Relaxed structures from a DFT study of H at the coincidence interface of W(001) with TiN(001)

They can include metastable forms and reference structures, such as a clean host or a free molecule. Learned potentials proposed many of the starting structures, and made any amorphous part.

A periodic cell (HN36Ti36W70), relaxed in r2SCAN with the first 26 atoms held:
143
Lattice="6.3378 6.3378 0 -6.3378 6.3378 0 -0.3245 -0.1591 23.2528" pbc="T T T"
N -2.118 2.062 18.87
N -2.119 6.201 18.91
Ti 0.068 2.067 19.05
Ti -2.116 4.141 18.964
Ti 2.026 4.206 18.97
Ti -4.272 6.193 19.004
Ti 0.036 6.19 19.003
Ti 2.041 8.398 19.037
Ti 0.068 10.536 18.996
N -4.201 4.13 19.093
N -0.037 4.132 19.072
Ti 4.22 6.175 19.131
N -6.37 6.317 19.1
N 2.133 6.314 19.102
N -4.193 8.297 19.132
N -0.04 8.288 19.119
Ti -2.117 8.389 19.137
N -2.12 10.441 19.359
W -0.519 0.673 21.23
W -3.765 3.986 21.232
W -0.496 3.985 21.228
W 2.596 7.008 21.234
W -3.68 7.329 21.275
W -0.574 7.338 21.261
W 2.849 3.907 21.353
W -0.785 10.265 21.368
W -3.368 4.091 1.14
W -0.221 4.092 1.141
W -0.205 0.93 1.153
W 2.946 4.096 1.175
W -3.386 7.243 1.16
W -0.2 7.247 1.155
W 2.953 7.272 1.152
W -0.195 10.431 1.175
W -1.787 2.493 2.708
W 1.375 2.488 2.736
W -4.951 5.656 2.732
W -1.788 5.652 2.72
W 1.379 5.66 2.727
W 1.387 8.826 2.734
W 4.552 5.663 2.752
W -1.788 8.822 2.762
W -0.194 0.884 4.329
W -3.365 4.056 4.323
W -0.199 4.057 4.327
W 2.971 4.053 4.329
W -3.372 7.222 4.329
W -0.199 7.223 4.322
W 2.975 7.224 4.325
W -0.196 10.39 4.327
W 1.404 2.446 5.92
W -1.759 2.452 5.888
W -4.947 5.623 5.925
W -1.778 5.623 5.923
W 1.395 5.61 5.904
W 4.571 5.614 5.936
W -1.781 8.786 5.934
W 1.396 8.784 5.915
W -0.178 0.847 7.537
W -3.352 4.017 7.48
W -0.151 3.989 7.521
W 2.988 4.024 7.506
W -3.398 7.205 7.532
W -0.187 7.189 7.469
W 2.992 7.177 7.487
W -0.18 10.343 7.476
W -1.755 2.41 9.002
W -4.956 5.579 9.115
W -1.743 5.578 9.075
W 1.417 5.608 9.066
W -1.807 8.726 9.102
W 1.432 8.734 9.082
W 4.634 5.538 9.16
W 0.444 1.827 10.355
H 0.706 3.704 10.421
W 2.575 3.727 10.482
W -0.133 10.233 10.538
W -3.082 3.922 10.57
W -0.174 7.049 10.554
W -3.536 7.075 10.63
W 3.155 7.146 10.597
N 0.018 2.055 12.468
N -2.194 4.159 12.548
Ti -0.002 4.166 12.506
Ti -6.372 6.304 12.512
Ti -2.073 2.122 12.647
N 2.119 4.156 12.606
N -0.048 6.344 12.581
N 4.131 6.376 12.574
N -0.051 10.527 12.643
Ti -2.126 10.578 12.639
Ti -2.078 6.214 12.69
Ti 1.982 6.224 12.714
N -4.191 6.369 12.656
Ti -4.348 4.259 12.756
N 2.068 8.398 12.755
Ti -4.224 8.452 12.813
Ti -0.041 8.464 12.823
N -2.117 8.435 12.862
Ti -0.025 2.044 14.7
N -2.119 2.064 14.749
Ti -2.137 4.16 14.717
N -0.015 4.158 14.688
N -6.364 6.306 14.734
Ti 4.191 6.313 14.703
N -4.25 4.179 14.809
Ti 2.119 4.177 14.794
Ti -4.229 6.305 14.771
N -2.132 6.274 14.791
Ti -0.031 6.268 14.758
N 2.092 6.284 14.805
Ti -2.148 8.39 14.82
Ti 2.14 8.387 14.761
N -2.14 10.531 14.819
Ti -0.055 10.553 14.79
N -4.246 8.402 14.856
N -0.019 8.401 14.857
Ti -2.113 2.002 16.947
N -0.003 2.04 16.892
Ti -4.231 4.142 16.904
N -2.122 4.148 16.867
Ti -0.024 4.135 16.89
N 2.102 4.155 16.91
N -4.243 6.269 16.903
Ti -2.119 6.305 16.944
N -0.008 6.262 16.897
Ti 2.129 6.292 16.938
N 4.216 6.255 16.921
N 2.09 8.379 16.926
N -0.021 10.501 16.926
Ti -6.385 6.299 16.956
Ti -4.214 8.374 16.959
N -2.123 8.399 16.988
Ti -0.045 8.372 16.968
Ti -2.125 10.497 17.016
W -2.123 2.359 22.735
W -2.122 5.542 22.742
W 1.028 2.37 22.779
W -5.284 5.527 22.764
W 1.036 5.528 22.759
W 1.062 8.71 22.781
W 4.209 5.565 22.858
W -2.125 8.683 22.912

A periodic cell (HN36Ti36W71), relaxed in r2SCAN with the first 26 atoms held:
144
Lattice="6.3378 6.3378 0 -6.3378 6.3378 0 -0.3245 -0.1591 23.2528" pbc="T T T"
N -2.118 2.062 18.87
N -2.119 6.201 18.91
Ti 0.068 2.067 19.05
Ti -2.116 4.141 18.964
Ti 2.026 4.206 18.97
Ti -4.272 6.193 19.004
Ti 0.036 6.19 19.003
Ti 2.041 8.398 19.037
Ti 0.068 10.536 18.996
N -4.201 4.13 19.093
N -0.037 4.132 19.072
Ti 4.22 6.175 19.131
N -6.37 6.317 19.1
N 2.133 6.314 19.102
N -4.193 8.297 19.132
N -0.04 8.288 19.119
Ti -2.117 8.389 19.137
N -2.12 10.441 19.359
W -0.519 0.673 21.23
W -3.765 3.986 21.232
W -0.496 3.985 21.228
W 2.596 7.008 21.234
W -3.68 7.329 21.275
W -0.574 7.338 21.261
W 2.849 3.907 21.353
W -0.785 10.265 21.368
W -0.219 0.967 1.125
W -3.382 4.127 1.115
W -0.233 4.126 1.116
W 2.932 4.131 1.149
W -3.401 7.279 1.136
W -0.212 7.28 1.131
W 2.941 7.307 1.128
W -0.21 10.469 1.151
W -1.808 2.542 2.677
W 1.356 2.536 2.698
W -4.974 5.706 2.7
W -1.808 5.702 2.681
W 1.359 5.708 2.696
W 4.53 5.716 2.717
W -1.808 8.873 2.731
W 1.367 8.876 2.702
W -0.223 0.95 4.279
W -3.392 4.119 4.276
W -0.221 4.12 4.283
W 2.947 4.119 4.285
W -3.393 7.285 4.292
W -0.222 7.289 4.282
W 2.945 7.291 4.289
W -0.223 10.458 4.288
W -1.806 2.529 5.844
W -1.805 5.702 5.846
W 1.367 2.528 5.86
W -4.978 5.702 5.871
W 1.365 5.705 5.858
W 4.527 5.7 5.886
W -1.81 8.87 5.888
W 1.357 8.869 5.876
W -0.221 0.943 7.431
W -3.387 4.11 7.423
W -0.206 4.11 7.438
W 2.944 4.116 7.433
W -0.217 7.281 7.435
W -0.232 10.451 7.429
W -3.396 7.275 7.46
W 2.941 7.285 7.46
W -1.781 2.547 8.988
W -5.001 5.658 9.046
W -1.774 5.659 8.983
W 1.36 5.675 9.049
W 1.346 2.533 9.053
W 4.52 5.711 9.085
W -1.821 8.86 9.053
W 1.349 8.886 9.07
W -3.077 4.114 10.541
W 2.838 4.113 10.54
W -0.224 10.468 10.533
W -0.27 1.145 10.552
W -3.498 7.111 10.562
W -0.246 7.084 10.56
W 2.898 7.415 10.564
H -1.853 8.102 10.76
N -2.187 4.143 12.519
N -0.043 1.977 12.554
Ti -0.03 4.139 12.553
N 2.144 4.134 12.6
N -0.047 6.304 12.572
Ti -2.103 2.067 12.673
Ti -2.108 6.227 12.677
Ti 2.024 6.184 12.688
N -4.192 6.318 12.691
N 2.141 8.298 12.679
Ti -4.298 8.422 12.688
N -0.019 10.479 12.695
Ti -4.312 4.147 12.799
Ti -6.303 6.184 12.801
N 4.232 6.223 12.826
Ti 0.013 8.435 12.817
Ti -2.069 10.495 12.824
N -2.086 8.427 12.91
Ti -0.015 2.025 14.732
Ti -2.132 4.133 14.715
N -0.014 4.14 14.682
Ti -0.017 6.253 14.745
N -2.113 2.039 14.781
N -4.228 4.141 14.823
Ti 2.104 4.137 14.803
N -2.115 6.24 14.788
N 2.093 6.244 14.822
Ti -4.192 6.292 14.801
Ti 4.186 6.298 14.792
Ti -2.154 8.344 14.828
Ti 2.145 8.329 14.786
N -4.246 8.375 14.83
N -6.346 6.263 14.853
N -0.004 8.358 14.865
N -2.125 10.485 14.892
Ti -0.014 10.479 14.869
N 0.005 2.032 16.908
Ti -4.213 4.123 16.906
N -2.114 4.138 16.875
Ti -0.023 4.123 16.876
N 2.102 4.137 16.917
N -0.005 6.245 16.897
N -4.231 6.255 16.919
N 2.097 8.36 16.926
Ti -2.109 1.991 16.961
N 4.22 6.232 16.973
Ti -6.372 6.287 16.961
Ti -2.113 6.295 16.958
Ti 2.13 6.272 16.968
Ti -0.04 8.346 16.981
Ti -4.207 8.364 16.995
N -2.12 8.379 16.994
Ti -2.126 10.47 17.027
N -0.009 10.475 16.956
W -2.131 2.38 22.719
W 1.026 5.547 22.746
W -2.129 5.56 22.722
W 1.019 2.39 22.763
W -5.289 5.547 22.75
W 4.202 5.586 22.839
W 1.055 8.73 22.765
W -2.132 8.699 22.901

A periodic cell (HN36Ti36W70), relaxed in r2SCAN with the first 26 atoms held:
143
Lattice="6.3378 6.3378 0 -6.3378 6.3378 0 -0.3245 -0.1591 23.2528" pbc="T T T"
N -2.118 2.062 18.87
N -2.119 6.201 18.91
Ti 0.068 2.067 19.05
Ti -2.116 4.141 18.964
Ti 2.026 4.206 18.97
Ti -4.272 6.193 19.004
Ti 0.036 6.19 19.003
Ti 2.041 8.398 19.037
Ti 0.068 10.536 18.996
N -4.201 4.13 19.093
N -0.037 4.132 19.072
Ti 4.22 6.175 19.131
N -6.37 6.317 19.1
N 2.133 6.314 19.102
N -4.193 8.297 19.132
N -0.04 8.288 19.119
Ti -2.117 8.389 19.137
N -2.12 10.441 19.359
W -0.519 0.673 21.23
W -3.765 3.986 21.232
W -0.496 3.985 21.228
W 2.596 7.008 21.234
W -3.68 7.329 21.275
W -0.574 7.338 21.261
W 2.849 3.907 21.353
W -0.785 10.265 21.368
W -0.257 0.975 1.143
W -3.421 4.134 1.133
W -0.27 4.133 1.129
W -3.439 7.287 1.149
W 2.903 7.312 1.141
W 2.893 4.137 1.161
W -0.251 7.286 1.151
W -0.249 10.476 1.166
W 1.3 2.548 2.72
W -1.862 2.552 2.7
W -5.03 5.718 2.723
W -1.863 5.711 2.704
W 1.304 5.717 2.72
W 4.474 5.726 2.737
W 1.312 8.885 2.722
W -1.864 8.883 2.753
W -0.297 0.966 4.312
W -3.467 4.132 4.311
W -0.295 4.133 4.309
W 2.875 4.132 4.309
W -3.467 7.299 4.315
W -0.295 7.299 4.315
W 2.873 7.303 4.313
W -0.298 10.471 4.31
W 1.278 2.546 5.898
W -1.899 2.55 5.882
W -5.076 5.719 5.901
W -1.899 5.714 5.881
W 1.278 5.719 5.897
W 4.438 5.721 5.916
W -1.899 8.882 5.92
W 1.261 8.884 5.9
W -0.329 0.976 7.489
W -3.519 4.133 7.473
W -0.316 4.132 7.471
W 2.845 4.132 7.455
W -3.502 7.286 7.488
W -0.328 7.288 7.488
W 2.836 7.317 7.488
W -0.337 10.468 7.455
W -1.937 2.624 9.068
W 1.247 2.564 9.098
W -1.938 5.64 9.066
W -5.12 5.692 9.105
W 1.247 5.699 9.097
W 4.401 5.744 9.094
W -1.937 8.855 9.097
W 1.22 8.91 9.105
H -1.94 4.132 10.107
W 2.76 4.131 10.543
W -0.357 10.468 10.533
W -0.406 1.176 10.581
W -3.513 7.124 10.586
W -0.403 7.085 10.58
W 2.828 7.474 10.585
N -0.004 1.969 12.577
Ti -4.123 4.131 12.581
Ti 0 4.133 12.601
N 2.18 4.131 12.626
N -4.101 6.297 12.584
N -0.004 6.297 12.58
N 2.237 8.307 12.581
N 0.042 10.469 12.643
Ti -2.05 2.09 12.705
N -2.064 4.132 12.7
Ti -6.199 6.163 12.732
Ti -2.049 6.178 12.709
Ti 2.069 6.166 12.714
Ti -4.268 8.435 12.711
Ti 0.139 8.436 12.729
N 4.269 6.211 12.812
N -2.069 8.391 12.824
Ti -2.049 10.469 12.807
Ti 0.018 2.007 14.733
N -4.185 4.133 14.718
N 0.03 4.132 14.714
Ti -4.166 6.257 14.747
Ti 0.017 6.259 14.744
Ti 2.171 8.346 14.738
N -2.078 2.027 14.788
Ti -2.083 4.132 14.792
Ti 2.142 4.132 14.8
N -6.297 6.246 14.823
N -2.078 6.236 14.794
N 2.138 6.245 14.816
Ti 4.253 6.273 14.768
Ti -2.086 8.332 14.777
N -4.202 8.359 14.82
N 0.041 8.359 14.825
Ti 0.044 10.469 14.805
N -2.08 10.471 14.869
N 0.025 2.021 16.909
Ti -4.207 4.12 16.899
N -2.101 4.132 16.893
Ti 0.005 4.119 16.885
N 2.128 4.132 16.915
N -4.213 6.247 16.898
N 0.015 6.248 16.896
Ti -2.102 6.304 16.947
N 2.116 8.359 16.906
N 0.013 10.469 16.927
Ti -2.097 1.976 16.959
N 4.238 6.226 16.966
Ti -6.345 6.274 16.955
Ti 2.149 6.275 16.952
Ti -4.186 8.352 16.974
N -2.1 8.377 16.978
Ti -0.017 8.351 16.972
Ti -2.099 10.46 17.003
W -2.152 2.383 22.73
W -2.151 5.563 22.734
W 1 2.392 22.77
W -5.31 5.549 22.762
W 1.005 5.553 22.756
W 4.182 5.587 22.848
W 1.034 8.734 22.775
W -2.151 8.703 22.91

A periodic cell (HN36Ti36W71), relaxed in r2SCAN with the first 26 atoms held:
144
Lattice="6.3378 6.3378 0 -6.3378 6.3378 0 -0.3245 -0.1591 23.2528" pbc="T T T"
N -2.118 2.062 18.87
N -2.119 6.201 18.91
Ti 0.068 2.067 19.05
Ti -2.116 4.141 18.964
Ti 2.026 4.206 18.97
Ti -4.272 6.193 19.004
Ti 0.036 6.19 19.003
Ti 2.041 8.398 19.037
Ti 0.068 10.536 18.996
N -4.201 4.13 19.093
N -0.037 4.132 19.072
Ti 4.22 6.175 19.131
N -6.37 6.317 19.1
N 2.133 6.314 19.102
N -4.193 8.297 19.132
N -0.04 8.288 19.119
Ti -2.117 8.389 19.137
N -2.12 10.441 19.359
W -0.519 0.673 21.23
W -3.765 3.986 21.232
W -0.496 3.985 21.228
W 2.596 7.008 21.234
W -3.68 7.329 21.275
W -0.574 7.338 21.261
W 2.849 3.907 21.353
W -0.785 10.265 21.368
W -0.222 0.98 1.125
W -3.386 4.14 1.115
W -0.237 4.139 1.116
W 2.928 4.144 1.148
W -3.405 7.292 1.137
W -0.215 7.293 1.132
W 2.938 7.319 1.127
W -0.213 10.482 1.151
W -1.813 2.56 2.677
W 1.35 2.555 2.697
W -4.979 5.725 2.702
W -1.814 5.72 2.681
W 1.354 5.727 2.696
W 4.524 5.734 2.716
W -1.813 8.892 2.733
W 1.362 8.895 2.699
W -0.23 0.973 4.278
W -3.399 4.143 4.276
W -0.228 4.143 4.283
W 2.94 4.143 4.286
W -3.401 7.31 4.291
W -0.229 7.313 4.281
W 2.938 7.314 4.289
W -0.23 10.482 4.288
W -1.814 2.558 5.847
W -1.815 5.732 5.843
W 1.359 2.559 5.86
W -4.989 5.731 5.876
W 1.357 5.732 5.858
W 4.518 5.729 5.884
W -1.819 8.901 5.894
W 1.35 8.897 5.869
W -0.227 0.979 7.431
W -3.398 4.149 7.425
W -0.221 4.145 7.438
W 2.935 4.146 7.439
W -0.234 7.316 7.429
W -0.24 10.485 7.43
W -3.407 7.315 7.459
W 2.927 7.32 7.459
W -1.792 2.585 8.992
W -1.796 5.713 8.984
W 1.314 5.718 9.035
W 1.321 8.938 9.046
W 1.333 2.568 9.054
W -5 5.712 9.071
W 4.515 5.751 9.056
W -1.829 8.886 9.09
W -0.275 1.169 10.549
W -3.079 4.143 10.545
W -0.216 10.476 10.534
W 2.831 4.145 10.552
W -0.284 7.11 10.551
W -3.452 7.178 10.564
W 2.843 7.502 10.558
H 3.75 5.814 10.785
N -2.182 4.126 12.518
N -0.047 1.964 12.561
Ti -0.023 4.131 12.558
N 2.149 4.13 12.613
N -0.037 6.287 12.559
Ti -2.103 2.047 12.675
Ti -2.099 6.205 12.681
Ti 2.057 6.182 12.692
N -4.189 6.31 12.677
N 2.149 8.287 12.688
Ti -4.309 8.422 12.686
N -0.014 10.46 12.696
Ti -4.308 4.117 12.799
Ti -6.308 6.17 12.798
N -2.099 8.384 12.84
Ti 0.045 8.414 12.795
Ti -2.061 10.445 12.841
N 4.261 6.179 12.899
Ti -0.011 2.013 14.734
Ti -2.127 4.13 14.714
N -0.01 4.129 14.684
Ti -0.015 6.244 14.746
N -2.11 2.028 14.786
N -4.224 4.128 14.823
Ti 2.106 4.129 14.803
N -2.111 6.226 14.786
N 2.1 6.232 14.823
Ti -4.189 6.278 14.791
Ti 4.202 6.279 14.818
Ti -2.146 8.309 14.803
Ti 2.148 8.314 14.793
N -4.242 8.363 14.827
N -6.336 6.249 14.857
N -0.003 8.345 14.855
N -2.119 10.459 14.896
Ti -0.006 10.462 14.87
N 0.008 2.026 16.91
Ti -4.212 4.118 16.906
N -2.112 4.131 16.875
Ti -0.021 4.118 16.875
N 2.104 4.13 16.917
N -4.229 6.249 16.917
N -0.002 6.239 16.897
Ti -2.112 6.289 16.95
N 2.099 8.354 16.927
Ti -2.105 1.987 16.966
N 4.222 6.225 16.982
Ti -6.366 6.281 16.97
Ti 2.13 6.265 16.974
Ti -0.041 8.34 16.979
Ti -4.202 8.357 16.99
N -2.117 8.372 16.986
Ti -2.124 10.454 17.02
N -0.006 10.467 16.955
W -2.132 2.387 22.719
W -2.131 5.566 22.722
W 1.024 5.554 22.747
W 1.018 2.396 22.762
W -5.29 5.554 22.752
W 4.201 5.593 22.837
W 1.053 8.737 22.763
W -2.134 8.706 22.902

A periodic cell (HN36Ti36W71), relaxed in r2SCAN with the first 26 atoms held:
144
Lattice="6.3378 6.3378 0 -6.3378 6.3378 0 -0.3245 -0.1591 23.2528" pbc="T T T"
N -2.118 2.062 18.87
N -2.119 6.201 18.91
Ti 0.068 2.067 19.05
Ti -2.116 4.141 18.964
Ti 2.026 4.206 18.97
Ti -4.272 6.193 19.004
Ti 0.036 6.19 19.003
Ti 2.041 8.398 19.037
Ti 0.068 10.536 18.996
N -4.201 4.13 19.093
N -0.037 4.132 19.072
Ti 4.22 6.175 19.131
N -6.37 6.317 19.1
N 2.133 6.314 19.102
N -4.193 8.297 19.132
N -0.04 8.288 19.119
Ti -2.117 8.389 19.137
N -2.12 10.441 19.359
W -0.519 0.673 21.23
W -3.765 3.986 21.232
W -0.496 3.985 21.228
W 2.596 7.008 21.234
W -3.68 7.329 21.275
W -0.574 7.338 21.261
W 2.849 3.907 21.353
W -0.785 10.265 21.368
W -0.21 0.976 1.127
W -3.373 4.137 1.117
W -0.224 4.136 1.118
W -3.392 7.288 1.139
W -0.203 7.289 1.133
W 2.95 7.316 1.129
W 2.941 4.14 1.15
W -0.201 10.478 1.152
W 1.368 2.55 2.7
W -1.795 2.556 2.679
W -4.961 5.72 2.703
W -1.796 5.714 2.683
W 1.372 5.722 2.698
W 4.543 5.729 2.719
W -1.795 8.887 2.734
W 1.38 8.89 2.702
W -0.207 0.968 4.282
W -3.375 4.136 4.28
W -0.204 4.137 4.286
W 2.965 4.137 4.288
W -3.377 7.303 4.293
W -0.205 7.307 4.284
W 2.962 7.308 4.29
W -0.206 10.476 4.293
W -1.787 2.552 5.848
W -1.786 5.725 5.849
W 1.388 2.552 5.862
W -4.959 5.722 5.878
W 1.387 5.725 5.862
W 4.548 5.722 5.891
W -1.788 8.894 5.894
W 1.379 8.891 5.876
W -0.195 0.97 7.434
W -3.364 4.137 7.432
W -0.184 4.138 7.446
W 2.972 4.14 7.44
W -0.196 7.306 7.433
W -0.21 10.475 7.439
W -3.366 7.312 7.455
W 2.967 7.308 7.459
W -1.75 2.57 8.999
W -4.957 5.719 9.038
W -1.75 5.699 8.995
W 1.365 8.897 9.048
W 1.375 2.567 9.055
W 1.375 5.711 9.055
W 4.545 5.738 9.088
W -1.791 8.88 9.082
W -3.067 4.144 10.544
W 2.854 4.139 10.542
W -0.242 7.103 10.549
W -3.384 7.218 10.545
W -0.243 1.165 10.552
W 2.919 7.446 10.561
W -0.191 10.504 10.552
H -4.778 4.897 10.86
N -2.203 4.134 12.531
Ti -0.034 4.134 12.532
N -0.051 1.967 12.552
N 2.137 4.132 12.595
N -0.051 6.295 12.554
Ti -2.108 2.061 12.672
Ti -2.115 6.211 12.675
Ti 2.031 6.184 12.689
N -4.212 6.309 12.692
N 2.135 8.297 12.678
Ti -4.31 8.419 12.686
N -0.039 10.466 12.723
Ti -4.331 4.125 12.822
Ti -6.345 6.176 12.827
N 4.226 6.209 12.835
N -2.115 8.385 12.832
Ti 0.01 8.423 12.805
Ti -2.078 10.461 12.827
Ti -0.018 2.022 14.733
Ti -2.136 4.132 14.715
N -0.021 4.133 14.676
Ti -0.022 6.244 14.739
N -2.122 2.032 14.783
N -4.232 4.132 14.839
Ti 2.094 4.131 14.796
N -2.122 6.231 14.785
N 2.086 6.235 14.819
Ti -4.203 6.285 14.8
Ti 4.173 6.285 14.8
Ti -2.163 8.317 14.804
Ti 2.135 8.321 14.789
N -4.252 8.368 14.825
N -6.356 6.255 14.862
N -0.016 8.349 14.855
N -2.134 10.468 14.885
Ti -0.02 10.467 14.874
N 0.001 2.029 16.908
Ti -4.217 4.119 16.907
N -2.116 4.133 16.873
Ti -0.023 4.12 16.88
N 2.098 4.133 16.914
N -0.009 6.241 16.895
N -4.235 6.251 16.921
N 2.093 8.356 16.927
Ti -2.111 1.988 16.963
N 4.216 6.227 16.974
Ti -6.376 6.284 16.962
Ti -2.117 6.292 16.951
Ti 2.125 6.268 16.967
Ti -0.046 8.341 16.978
Ti -4.208 8.361 16.989
N -2.123 8.375 16.984
Ti -2.132 10.46 17.02
N -0.015 10.469 16.957
W -2.126 2.385 22.72
W -2.124 5.565 22.723
W 1.031 5.552 22.748
W 1.024 2.395 22.763
W -5.283 5.552 22.751
W 4.207 5.591 22.839
W 1.059 8.735 22.765
W -2.128 8.704 22.902

A periodic cell (HN36Ti36W71), relaxed in r2SCAN with the first 26 atoms held:
144
Lattice="6.3378 6.3378 0 -6.3378 6.3378 0 -0.3245 -0.1591 23.2528" pbc="T T T"
N -2.118 2.062 18.87
N -2.119 6.201 18.91
Ti 0.068 2.067 19.05
Ti -2.116 4.141 18.964
Ti 2.026 4.206 18.97
Ti -4.272 6.193 19.004
Ti 0.036 6.19 19.003
Ti 2.041 8.398 19.037
Ti 0.068 10.536 18.996
N -4.201 4.13 19.093
N -0.037 4.132 19.072
Ti 4.22 6.175 19.131
N -6.37 6.317 19.1
N 2.133 6.314 19.102
N -4.193 8.297 19.132
N -0.04 8.288 19.119
Ti -2.117 8.389 19.137
N -2.12 10.441 19.359
W -0.519 0.673 21.23
W -3.765 3.986 21.232
W -0.496 3.985 21.228
W 2.596 7.008 21.234
W -3.68 7.329 21.275
W -0.574 7.338 21.261
W 2.849 3.907 21.353
W -0.785 10.265 21.368
W -0.217 0.981 1.126
W -3.38 4.142 1.117
W -0.231 4.141 1.118
W -3.399 7.294 1.138
W -0.21 7.295 1.134
W 2.944 7.322 1.128
W 2.934 4.146 1.15
W -0.208 10.484 1.152
W -1.806 2.563 2.68
W 1.358 2.558 2.7
W -4.972 5.728 2.704
W -1.806 5.723 2.681
W 1.362 5.73 2.698
W 4.533 5.737 2.719
W -1.806 8.895 2.734
W 1.37 8.898 2.702
W -0.221 0.978 4.282
W -3.389 4.147 4.279
W -0.218 4.147 4.286
W 2.951 4.148 4.29
W -3.392 7.314 4.293
W -0.218 7.317 4.284
W 2.949 7.32 4.291
W -0.22 10.485 4.292
W -1.803 5.738 5.843
W -1.803 2.564 5.853
W 1.37 2.563 5.864
W -4.978 5.734 5.88
W 1.37 5.739 5.859
W 4.531 5.735 5.892
W -1.806 8.905 5.894
W 1.362 8.904 5.876
W -0.216 0.982 7.432
W -3.387 4.152 7.429
W -0.204 4.164 7.435
W 2.953 4.153 7.44
W -0.215 7.324 7.437
W -0.228 10.486 7.44
W -3.392 7.32 7.457
W 2.944 7.326 7.461
W -1.79 2.6 9.004
W -1.782 5.724 8.978
W 1.371 2.593 9.057
W -4.986 5.714 9.071
W 1.355 5.739 9.051
W 4.526 5.745 9.086
W -1.813 8.892 9.086
W 1.349 8.929 9.069
H -0.225 2.975 10.142
W -0.256 1.125 10.516
W -3.094 4.178 10.538
W 2.849 4.171 10.54
W -0.221 10.486 10.543
W -0.283 7.108 10.553
W -3.422 7.181 10.564
W 2.88 7.46 10.571
N -2.18 4.119 12.509
N -0.038 1.96 12.583
Ti -0.027 4.125 12.623
N 2.142 4.122 12.598
N -0.046 6.284 12.562
Ti -2.094 2.043 12.678
Ti -2.104 6.194 12.682
Ti 2.035 6.171 12.687
N -4.192 6.304 12.675
N 2.15 8.281 12.676
Ti -4.309 8.411 12.699
N -0.018 10.459 12.698
Ti -4.309 4.104 12.796
Ti -6.315 6.175 12.783
N 4.236 6.196 12.85
N -2.103 8.377 12.833
Ti 0.033 8.412 12.793
Ti -2.07 10.454 12.811
Ti -2.137 4.125 14.72
N -0.014 4.126 14.697
Ti -0.016 6.243 14.747
N -2.116 2.023 14.784
Ti -0.012 2.003 14.756
N -4.231 4.124 14.821
Ti 2.112 4.127 14.801
N -2.115 6.226 14.788
N 2.093 6.23 14.822
Ti -4.195 6.271 14.79
Ti 4.186 6.274 14.796
Ti -2.15 8.312 14.798
Ti 2.141 8.313 14.787
N -4.243 8.359 14.828
N -6.346 6.247 14.855
N -0.008 8.346 14.852
N -2.124 10.461 14.882
Ti -0.017 10.468 14.864
N 0.005 2.024 16.913
Ti -4.215 4.117 16.906
N -2.116 4.13 16.876
Ti -0.024 4.119 16.86
N 2.103 4.13 16.917
N -4.232 6.247 16.916
N -0.005 6.241 16.898
N 2.097 8.352 16.924
Ti -2.109 1.983 16.964
N 4.22 6.223 16.977
Ti -6.373 6.276 16.966
Ti -2.115 6.289 16.951
Ti 2.13 6.266 16.971
Ti -0.043 8.342 16.977
Ti -4.202 8.356 16.988
N -2.119 8.372 16.984
Ti -2.124 10.456 17.022
N -0.009 10.466 16.953
W -2.13 2.388 22.719
W -2.128 5.567 22.722
W 1.026 5.555 22.747
W 1.02 2.397 22.762
W -5.287 5.555 22.752
W 4.203 5.593 22.838
W 1.055 8.737 22.765
W -2.131 8.707 22.902
